Simulation summary

triclinic Ag$_{3}$Br$_{2}$Cl$_{2}$ in P$\bar{1}$, point defect S$_{Br}$, site fraction 1/10 / BEEF-vdW (remark: doubtful: it includes the strain energy of another functional's geometry) / energy of substitution: 1.55 eV
orthorhombic AlPt$_{4}$La$_{2}$Si$_{3}$ in C222, point defect In$_{Si}$ (4-fold site), site fraction 1/9 / r2SCAN+rVV10 (remark: doubtful: it includes the strain energy of another functional's geometry) / energy of substitution: 0.67 eV
Ga3Al4P2As5 in R3m, Te substituting for As (site 1 of 5), 1 in 15 / rSCAN (remark: doubtful: it includes the strain energy of another functional's geometry) / energy of substitution: 1.44 eV
rhombohedral Al$_{3}$Pd$_{4}$Y in R$\bar{3}$m, point defect Ga$_{Al}$ (7-fold site), site fraction 1/12 / r2SCAN / energy of substitution: 0.40 eV
A15 PtMo$_{3}$ in Pm$\bar{3}$n, point defect Nb$_{Mo}$, site fraction 1/24 / rev-vdW-DF2 (remark: doubtful: it includes the strain energy of another functional's geometry) / energy of substitution: -0.53 eV
brownmillerite dicalcium aluminate, point defect Ta$_{Ca}$, site fraction 1/8 / PBEsol / energy of substitution: 6.21 eV
rhombohedral Pd$_{4}$Lu$_{3}$ in R$\bar{3}$, point defect Au$_{Pd}$ (site 2 of 3), site fraction 1/16 / r2SCAN+D3(BJ)-ATM+SOC (remark: doubtful: it includes the strain energy of another functional's geometry) / energy of substitution: 0.22 eV
tetragonal Sn$_{2}$BeMgP$_{4}$ in I$\bar{4}$, point defect Zn$_{Mg}$, site fraction 1/4 / r2SCAN / energy of substitution: 0.45 eV
tetragonal CaSr$_{4}$O$_{5}$ in I4/m, point defect Y$_{Ca}$, site fraction 1/4 / r2SCAN+D3(BJ)-ATM / energy of substitution: 0.22 eV
rock-salt PbSe in Fm-3m, Br substituting for Se, 1 in 16 / PBEsol / energy of substitution: -0.11 eV
In2GaAlN4 in P-42m, Pb substituting for Ga, 1 in 4 / PBEsol / energy of substitution: 3.10 eV
Pb4Sn3S4Se3 in Cm, As substituting for Se (site 1 of 3), 1 in 9 / PET-MAD-S 1.6 (machine-learned potential) / energy of substitution: 1.05 eV